Simulation summary

## TlNdMo2O8 (P4/nnc, no. 126)
r2SCAN meta-GGA results
electron DOS mass mde: 2.2 m_0
effective density of states for electrons at T = 300 K: 8e+19 cm⁻³
CB1–CB2 separation: 0.00 eV
hole effective mass mh*: 2.4 m_0
mdh*: 4.6 m_0
effective density of states in the valence band at 300 K: 2.5e+20 cm⁻³